DFT results

When an In atom (bonded to 6 O; 3.34 Å from the defect) at an O vacancy holding one H (charge -1; as H on metal; the missing O was bonded to 3 In and 1 Ga; nearest metals Ga at 1.6 Å, In at 2.2 Å, In at 2.4 Å, In at 2.5 Å and Ga at 3.4 Å) in amorphous indium gallium zinc oxide with an atomic ratio of In:Ga:Zn = 2:1:2 is calculated with HSE06 on r²SCAN geometries (remark: such values missed their lab check, which had only other elements; a learned potential made the glass; the structure isn't a minimum in HSE06; it may ionize in a larger cell; metals trap two of the electrons, and in HSE06 such forms are almost never as stable as charge +1), the nuclear quadrupole interaction constant C_Q(¹¹⁵In) is -67 MHz.